formula, space group, functional, result
monoclinic HfZr₂Ni₄As₄, "Pm, no. 6", r2SCAN, "number of electrons in occupied 5d states per Hf atom 3.1; hafnium 5d band centre (filled states only, Fermi level at zero) -3.31 eV; number of electrons in occupied 4d states per Zr atom 3.2; zirconium 4d band centre (filled states only, Fermi level at zero) -3.05 eV; number of electrons in occupied 3d states per Ni atom 8.9; nickel 3d band centre (filled states only, Fermi level at zero) -2.28 eV"
rhombohedral V₃Ru₃Si₂, "R3m, no. 160", r2SCAN, "number of electrons in occupied 3d states per V atom 3.9; vanadium 3d band centre (filled states only, Fermi level at zero) -2.44 eV; number of electrons in occupied 4d states per Ru atom 7.5; ruthenium 4d band centre (filled states only, Fermi level at zero) -3.47 eV; number of electrons in occupied 3p states per Si atom 2.9; silicon 3p band centre (filled states only, Fermi level at zero) -4.81 eV"
monoclinic Hf₂TiRh₄As₄, "Pm, no. 6", r2SCAN, "number of electrons in occupied 4s states per As atom 1.5; arsenic 4s band centre (filled states only, Fermi level at zero) -12.17 eV; number of electrons in occupied 4p states per As atom 3.6; arsenic 4p band centre (filled states only, Fermi level at zero) -4.42 eV"
V4NiRu5, P4/mmm, r2SCAN, "number of electrons in occupied 3d states per V atom 3.8; vanadium 3d band centre (filled states only, Fermi level at zero) -2.75 eV; number of electrons in occupied 3d states per Ni atom 8.8; nickel 3d band centre (filled states only, Fermi level at zero) -1.76 eV; number of electrons in occupied 4d states per Ru atom 7.3; ruthenium 4d band centre (filled states only, Fermi level at zero) -3.39 eV"
hexagonal YFe₃CoB, "P6/mmm, no. 191", r2SCAN, "number of electrons in occupied 2p states per B atom 2.9; boron 2p band centre (filled states only, Fermi level at zero) -3.42 eV"
Ca4ZrN4, P-1, r2SCAN, number of electrons in occupied 4d states per Zr atom 2.6; band center ε_4d − E_VBM of occupied Zr states -1.82 eV; number of electrons in occupied 2p states per N atom 4.6; band center ε_2p − E_VBM of occupied N states -1.15 eV
Au2Sn2Sb, Cc, r2SCAN+rVV10, "number of electrons in occupied 5d states per Au atom 9.6; gold 5d band centre (filled states only, Fermi level at zero) -5.36 eV; number of electrons in occupied 5s states per Sn atom 1.7; tin 5s band centre (filled states only, Fermi level at zero) -7.12 eV; number of electrons in occupied 5p states per Sn atom 2.6; tin 5p band centre (filled states only, Fermi level at zero) -3.24 eV"
Sr6Au2Zn, Fmmm, r2SCAN+rVV10, "number of electrons in occupied 5d states per Au atom 9.9; gold 5d band centre (filled states only, Fermi level at zero) -4.55 eV; number of electrons in occupied 3d states per Zn atom 10; zinc 3d band centre (filled states only, Fermi level at zero) -7.18 eV"